Computed values

YLa (space group P-6m2) was studied in GGA-PBE, where its density of states within about 0.2 eV of the Fermi level equals 1.688 states/eV per atom and its mean Fermi velocity equals 2.947 10⁵ m/s.
Within r²SCAN+rVV10, WVO5 (space group I4mm) is found to have a density of states within about 0.2 eV of the Fermi level of 0.314 states/eV per atom.
Within GGA-PBEsol, NiPt2Re (space group P4/mmm) is found to have a density of states within about 0.2 eV of the Fermi level of 1.479 states/eV per atom, a shear modulus (Hill average) of 108.8 GPa, a Young's modulus (Hill average) of 292.1 GPa, an elastic constant C11 of 399.7 GPa, an elastic constant C12 of 277.4 GPa and an elastic constant C13 of 243.2 GPa.
Within revTPSS, Pt3Fe5 (space group Im-3m) (on the lattice of Fe5Co3) is found to have a density of states within about 0.2 eV of the Fermi level of 1.150 states/eV per atom, a spin polarisation near the Fermi level of -71.47 % and a largest spin moment on one atom of 2.704 μB.